| compound | symmetry | theory | remark | result |
|---|---|---|---|---|
| Sn$_{2}$NiMg$_{2}$ | C2/m, monoclinic | r2SCAN | - | bare conduction-electron plasma energy E$_{p}$ 4.79 eV; lowest principal unscreened plasma frequency 3.58 eV; lowest volume plasmon energy E$_{p}$ 13.69 eV; solar absorptance of an opaque sample 41 %; luminous transmittance of a 10 nm thick film 20 %; hyperbolic bandwidth 0.00 eV |
| Pt$_{2}$RuY$_{3}$ | Cmmm, orthorhombic | r2SCAN | - | bare conduction-electron plasma energy E$_{p}$ 4.58 eV; lowest principal unscreened plasma frequency 4.08 eV; lowest volume plasmon energy E$_{p}$ 10.91 eV; −ε$_{1}$/ε$_{2}$ at 633 nm 0.41; solar absorptance of an opaque sample 38 %; luminous transmittance of a 10 nm thick film 36 % |
| SnAlV$_{4}$C$_{2}$ | P$\bar{6}$m2, hexagonal | r2SCAN | - | incompressibility 178 GPa |
| RhNiZrMg | F$\bar{4}$3m, cubic | r2SCAN | - | real part ε$_{1}$ of the complex permittivity for 633 nm light 4.6; imaginary part of the dielectric constant at a wavelength of 633 nm 13 |
| Zr5Cu4Zn | P4/mmm | r2SCAN | - | real part ε$_{1}$ of the complex permittivity for 633 nm light -2.2; imaginary part of the dielectric constant at a wavelength of 633 nm 17 |
| K2ScNp3O12 | R-3m | r2SCAN | - | formation energy -2.88 eV/atom |
| Pt$_{2}$RbF$_{11}$ | Ibam, orthorhombic | r2SCAN | - | average Bader charge of Rb 0.96 e; average Bader charge of Pt 2.33 e; average Bader charge of F -0.51 e |
| NiPSe$_{3}$ | R$\bar{3}$, rhombohedral | r²SCAN+rVV10 | - | C15 -3.2 GPa |
| Al$_{4}$IrSrSi$_{2}$ | P4/mmm, tetragonal | r2SCAN | metallic, and in good metals electrons carry most of the heat | Wiedemann–Franz electronic thermal conductivity at 300 K 25 W/(m·K); bulk-to-shear modulus ratio 1.66; longitudinal wave velocity 6.00 km/s; transverse speed of sound 3.47 km/s; Debye sound velocity v$_{D}$ 3.85 km/s; Debye temperature θ$_{D}$ 433 K; κ$_{L}$,min 1.0 W/(m·K) |
| FeMgNaF$_{6}$ | P321, trigonal | r²SCAN+U | - | absolute value of the nuclear quadrupole coupling constant of magnesium 1.34 MHz; highest pure quadrupole resonance frequency of magnesium 0.401 MHz |
| CuNiSb$_{2}$ | P$\bar{3}$m1, trigonal | r2SCAN | - | principal component of the electric field gradient at the nickel site -1.55 ×10²¹ V/m²; η$_{Q}$(Ni) 0.00; absolute value of the nuclear quadrupole coupling constant of nickel 6.08 MHz; highest pure quadrupole resonance frequency of nickel 3.04 MHz; principal component of the electric field gradient at the copper site -3.76 ×10²¹ V/m²; η$_{Q}$(Cu) 0.00 |
| RaGd2PdO5 | P4/mbm | r2SCAN | - | average atomic basin volume of radium from Bader analysis 24.8 Å³; average atomic basin volume of gadolinium from Bader analysis 13.9 Å³; average atomic basin volume of palladium from Bader analysis 16.1 Å³; average atomic basin volume of oxygen from Bader analysis 12.5 Å³ |
| Ga$_{2}$Mg$_{3}$Ca | C2/m, monoclinic | r2SCAN | - | reflectivity for light of wavelength 450 nm 63 %; reflectivity for light of wavelength 550 nm 61 %; reflectivity for light of wavelength 633 nm 63 %; reflectivity for light of wavelength 650 nm 63 % |
| SnNi$_{5}$As | P4/mmm, tetragonal | r2SCAN | - | formation energy -0.19 eV/atom |
| Sn$_{3}$Zr$_{5}$ | P6$_{3}$/mcm, hexagonal | r2SCAN | - | C11 201 GPa; C12 101 GPa; C13 45.7 GPa; C33 213 GPa; C44 54.4 GPa |
| TiAgF$_{6}$ | P$\bar{1}$, triclinic | HSE06 | - | computed band-gap energy 2.95 eV |